* cubic strontium calcium titanium oxide (SrCaTi<sub>2</sub>O<sub>6</sub>) [Fm-3m]: PBEsol electron effective mass 0.53 m_e
* rhombohedral yttrium gallium nitride (YGaN<sub>2</sub>) [R-3m]: WC electron effective mass 0.41 m_e
* trigonal Se [P3221], -2.25% uniaxial strain along [11-20]: r2SCAN+rVV10 (remark: doubtful: it relaxed to a cell whose proportions differ from the given one's by over 8%) electron effective mass 0.20 m_e
* rhombohedral phosphorus triiodide [R-3], external pressure of 8 GPa: LDA electron effective mass 0.25 m_e
* trigonal magnesium cadmium zinc oxide (Mg<sub>4</sub>CdZnO<sub>6</sub>) [P-3m1]: PBEsol electron effective mass 0.36 m_e
* monoclinic tantalum niobium vanadium oxide (TaNbV<sub>2</sub>O<sub>10</sub>) [Pm], external pressure of 5 GPa: revPBE (remark: doubtful) electron effective mass 1.75 m_e
* Mg3HgSeTe3 [R3m]: PBEsol electron effective mass 0.10 m_e
* orthorhombic lead aluminum sulfide (PbAl<sub>2</sub>S<sub>4</sub>) [Cccm], biaxially strained by +2% in the (001) plane: LDA electron effective mass 0.52 m_e